DFT results

1. Pd$_7$Ni$_5$(100) (C2/m, monoclinic), 16.3 Å thick layer: MACE-MPA-0 (machine-learned potential) surface energy 1.64 J/m2